First-principles data

TaLi3SSe3 (R3m), neutral fluorine interstitial, 32-atom cell | WC (remark: doubtful: the run may have ended in a false, metastable or unconverged electronic or spin state) | total spin magnetic moment of the cell: 0.000 μ_B | maximum site-projected spin moment: 0.000 μ_B
SbSe2 (R-3m) | DFT-LDA (remark: doubtful: it relaxed to a cell whose proportions differ from the given one's by over 8%) | density of electronic states g(E) within roughly 0.2 eV on either side of the Fermi level: 0.596 states/eV per atom
ordered Ta1.5Nb2.5Si3 (Amm2) | SevenNet-l3i5 (machine-learned potential) | volume per atom: 16.2 Å³/atom
AgAu2RhMg4 (R-3m), (11-20) facet, 6.8 Å film | HSE06 hybrid DFT (remark: doubtful: it includes the strain energy of another functional's geometry) | γ_surf: 1.01 J/m²
LiCdI3 (C2/m) | rev-vdW-DF2 | direction-averaged hole mass m_h (harmonic mean): 0.722 m0
CrTa5 (Cmmm) | HSE06 hybrid DFT | density of electronic states g(E) within roughly 0.2 eV on either side of the Fermi level: 0.923 states/eV per atom
Y5Ag2In (I4/mcm), Hg substituting for In, 1 in 4 | HSE03 | density of electronic states g(E) within roughly 0.4 eV on either side of the Fermi level: 1.027 states/eV per atom
IrRh3Al12 (Imm2) | PET-MAD-S 1.6 (machine-learned potential) | volume per atom: 15.3 Å³/atom
Zn4Mg2GeO8 (I4/mmm) | SCAN+rVV10 | ΔH_f: -2.08 eV per atom
ordered Mg0.5Zn0.5MoO4 (P2) | B3PW91 (remark: doubtful: it includes the strain energy of another functional's geometry) | E_mix (ref. ZnMoO4 and MgMoO4, both P2/c): -0.342 meV atom⁻¹
La3CoGa3Ge2 (P31m), neutral Ga interstitial, 27-atom cell, from the pure elements | DFT-LDA (remark: doubtful: it includes the strain energy of another functional's geometry) | E_form: -0.11 eV
Ga7P6As (Cm), neutral As-on-P antisite (site 6 of 6), 28-atom cell | HSE06 hybrid DFT | calculated largest energy gap near the Fermi level: 2.143 eV | calculated energy gap between occupied and unoccupied states: 2.143 eV